{"compound": "Zn2Ni3Sr", "space_group": "P6/mmm", "system": "(10-10) surface plane", "method": "RPBE", "nitrogen adsorption energy calculated with the RPBE functional [eV]": -0.29}
{"compound": "GaNb3N", "space_group": "Cmcm", "system": "(130) surface plane", "method": "RPBE", "nitrogen adsorption energy calculated with the RPBE functional [eV]": -1.40}
{"compound": "PtIr2Rh2", "space_group": "C2/m", "system": "(21-1) surface plane", "method": "RPBE", "nitrogen adsorption energy calculated with the RPBE functional [eV]": -0.14, "oxygen adsorption energy calculated with the RPBE functional [eV]": 0.64, "nitrogen adsorption energy minus oxygen adsorption energy calculated with the RPBE functional [eV]": -0.77}
{"compound": "Ni8Pa2P", "space_group": "Amm2", "system": "(010) surface plane", "method": "RPBE", "nitrogen adsorption energy calculated with the RPBE functional [eV]": -2.11}
{"compound": "SnPbRh4Th4", "space_group": "P4/m", "system": "(201) surface plane", "method": "RPBE", "nitrogen adsorption energy calculated with the RPBE functional [eV]": -0.91}
{"compound": "BaLa3Al4Ge2", "space_group": "Amm2", "system": "(001) surface", "method": "RPBE", "nitrogen adsorption energy calculated with the RPBE functional [eV]": -0.33}
{"compound": "Ba4Li3SiP2", "space_group": "R3m", "system": "(0001) surface plane", "method": "RPBE", "nitrogen adsorption energy calculated with the RPBE functional [eV]": -0.50}
{"compound": "LiGdPt2P2", "space_group": "P-3m1", "system": "(11-21) surface", "method": "RPBE", "nitrogen adsorption energy calculated with the RPBE functional [eV]": -0.31}
{"compound": "ThCoC2", "space_group": "Amm2", "system": "(111) surface", "method": "RPBE", "nitrogen adsorption energy calculated with the RPBE functional [eV]": -1.80}
{"compound": "Ru2ThGeP", "space_group": "I4mm", "system": "(001) surface plane", "method": "RPBE", "nitrogen adsorption energy calculated with the RPBE functional [eV]": -0.84}
{"compound": "Ru3LaC", "space_group": "Pm-3m", "system": "(111) surface plane", "method": "RPBE", "nitrogen adsorption energy calculated with the RPBE functional [eV]": -1.46}
{"compound": "Zn2Ni3Ca", "space_group": "P6/mmm", "system": "(10-10) surface plane", "method": "RPBE", "nitrogen adsorption energy calculated with the RPBE functional [eV]": -0.74}
{"compound": "CuGd", "space_group": "Cmcm", "system": "(010) surface plane", "method": "RPBE", "nitrogen adsorption energy calculated with the RPBE functional [eV]": -1.28}
{"compound": "NiFeP", "space_group": "P-62m", "system": "(11-21) surface plane", "method": "RPBE", "nitrogen adsorption energy calculated with the RPBE functional [eV]": -0.51, "oxygen adsorption energy calculated with the RPBE functional [eV]": -0.16, "nitrogen adsorption energy minus oxygen adsorption energy calculated with the RPBE functional [eV]": -0.35}
{"compound": "Ni3La", "space_group": "R-3m", "system": "(0001) surface plane", "method": "RPBE", "nitrogen adsorption energy calculated with the RPBE functional [eV]": -0.87}
{"compound": "PdHfSrLi", "space_group": "P4/nmm", "system": "(001) surface plane", "method": "RPBE", "nitrogen adsorption energy calculated with the RPBE functional [eV]": -0.94}
{"compound": "ReRh2Pt", "space_group": "P4/mmm", "system": "(001) surface", "method": "RPBE", "nitrogen adsorption energy calculated with the RPBE functional [eV]": 0.16, "oxygen adsorption energy calculated with the RPBE functional [eV]": 0.77, "nitrogen adsorption energy minus oxygen adsorption energy calculated with the RPBE functional [eV]": -0.61}
{"compound": "CuHoP2", "space_group": "P4/nmm", "system": "(112) surface plane", "method": "RPBE", "nitrogen adsorption energy calculated with the RPBE functional [eV]": 0.50}
{"compound": "CaRu3Rh3P4", "space_group": "P-6m2", "system": "(20-21) surface", "method": "RPBE", "nitrogen adsorption energy calculated with the RPBE functional [eV]": -0.25}
{"compound": "YCu", "space_group": "Pm-3m", "system": "(110) surface", "method": "RPBE", "nitrogen adsorption energy calculated with the RPBE functional [eV]": -1.49}
{"compound": "Nb3GeN", "space_group": "Cmcm", "system": "(130) surface", "method": "RPBE", "nitrogen adsorption energy calculated with the RPBE functional [eV]": -1.04}
{"compound": "OsZrP", "space_group": "P-62m", "system": "(11-21) surface plane", "method": "RPBE", "nitrogen adsorption energy calculated with the RPBE functional [eV]": -0.87}
{"compound": "Ni2DyGe2", "space_group": "I4/mmm", "system": "(103) surface plane", "method": "RPBE", "nitrogen adsorption energy calculated with the RPBE functional [eV]": 0.12}
{"compound": "RuErSi", "space_group": "Pnma", "system": "(101) surface plane", "method": "RPBE", "nitrogen adsorption energy calculated with the RPBE functional [eV]": -0.74}